TiS2 (titanium disulphide) (P-3m1, trigonal) ((0001)-plane biaxial strain: +2.4%) was studied in r2SCAN+rVV10, where its energy relative to the unstrained cell equals 11.35 meV/atom and its mean in-plane stress, positive in tension equals 4.054 GPa.
ordered Hf0.75Ti0.25S2 (P-4m2, tetragonal) (lattice fixed to that of Hf3ZrS8) was studied in GGA-PBE, where its calculated smallest direct gap equals 0.388 eV.
Within PBE+D3(BJ), HfNBr (hafnium nitride bromide) (Pmmn, orthorhombic) (under 2 GPa) (remark: without LO-TO splitting) is found to have a highest zone-center phonon of 692 cm⁻¹.
Within r2SCAN meta-GGA, Hf2Nb3C2N3 (R3m, rhombohedral) (under 6 GPa) is found to have a volume of 11.1 Å³ per atom.